Simulation summary

Within LAK on r2SCAN geometries, a Ga atom (bonded to 4 O; 3.23 Å from the defect) at interstitial H (charge +1; as a hydroxyl; nearest metals Zn at 2.4 Å, In at 2.6 Å, In at 2.9 Å, In at 3.1 Å and Ga at 3.2 Å) in amorphous InGaZnO4 with a low mass density of 5.24 g cm⁻³ (remark: such values missed their lab check; a learned potential made the glass) is found to have a quadrupole coupling C_Q of ⁷¹Ga of 13.3 MHz.
A Ga atom (bonded to 5 O at 1.87 to 2.12 Å) in a-Ga2O3 (melt-quench model no. 2, without defects) was studied in LAK on r2SCAN geometries (remark: such values missed their lab check; a learned potential made the glass), where its quadrupole coupling C_Q of ⁷¹Ga equals -18.4 MHz.